Calculated properties

two-step thermal ALD of Rh on Rh(100), with a (cyclopentadienyl)dicarbonylrhodium dose followed by a H2O dose, doses: 10 Pa for 2 s then 100 Pa for 10 s, with 5 s purges
functional: a mean-field microkinetic model on r2SCAN+rVV10//rev-vdW-DF2 (worse than guessing on published processes)
remark: this model missed its lab check; the precursor already loosens a ligand as it lands; the model has no sink for the precursor's carbon, so any that stays limits growth; saturation is unsure, as dense layers rebuild the surface; self-limited growth
net Rh deposition per ALD cycle at 300 °C: 2.7 atoms/nm²
net Rh deposition per ALD cycle at 400 °C: 3.4 atoms/nm²